At the r2SCAN level, Ge₄Ir₃RhSr₂ (P-4m2, no. 115) shows a cell volume per atom of 18.8 Å3/atom. According to r2SCAN, CuGe₂Pr (Cmcm, no. 63) has a cell volume per atom of 19.6 Å3/atom.